First-principles data

According to SevenNet-0 (machine-learned potential), rhombohedral BaPbO3 (barium lead oxide) in R-3, no. 148 has a formation enthalpy of -1.73 eV per atom.